[BEEF-vdW on rev-vdW-DF2 geometries] bare Ni(111) substrate, ordered monolayer of the thiol C11H24S (R-SH → RS* + ½ H2, R = undecyl), 3.85 molecules per nm², 1 per cell (remark: not checked against measurements; uncertain by about 0.2 μB): adsorption-induced change in the spin magnetic moment of the ferromagnetic slab = -0.4 μB per molecule
[r2SCAN+rVV10 on rev-vdW-DF2 geometries] bare Co(0001) substrate, ordered monolayer of the carboxylic acid C7HF5O2 (R-COOH → RCOO* + ½ H2, R = pentafluorophenyl), 3.81 molecules per nm², 2 per cell (remark: not checked against measurements; uncertain by about 0.2 μB): adsorption-induced change in the spin magnetic moment of the ferromagnetic slab = 0.3 μB per molecule